Simulation summary

* beta-Be(OH)<sub>2</sub>: HSE06+D3 enthalpy of formation -1.8 eV per atom; vs measured: formation enthalpy = -216.5 kcal/mol (beta, 298 K)
* CuVO<sub>3</sub> in P-1, no. 2: r2SCAN+U enthalpy of formation -1.8 eV per atom
* YGa<sub>3</sub>N<sub>4</sub> in Cm, no. 8: r2SCAN enthalpy of formation -0.8 eV per atom
* orthorhombic YMnO<sub>3</sub>: r2SCAN+U enthalpy of formation -3.0 eV per atom
* Cs<sub>2</sub>S<sub>3</sub> in Cmc2<sub>1</sub>, no. 36: HSE06+D3 enthalpy of formation -1.0 eV per atom
* Na<sub>2</sub>SrSn<sub>4</sub> in C2/c, no. 15: r2SCAN enthalpy of formation -0.4 eV per atom
* TaNb<sub>2</sub>B<sub>6</sub> in P6/mmm, no. 191: r2SCAN+rVV10 enthalpy of formation -0.7 eV per atom
* olivine-type Mn2SiS4 in Pnma: HSEsol enthalpy of formation -1.0 eV per atom
* AgCuAl2Se4 in I-4: r2SCAN enthalpy of formation -0.7 eV per atom
* SrPbTeO<sub>6</sub> in P312, no. 149: r2SCAN enthalpy of formation -1.6 eV per atom
* Cu<sub>2</sub>CoTeO<sub>6</sub> in I2<sub>1</sub>2<sub>1</sub>2<sub>1</sub>, no. 24: r2SCAN+U enthalpy of formation -1.1 eV per atom
* Mg2CdO3 in P-3m1: r2SCAN enthalpy of formation -2.3 eV per atom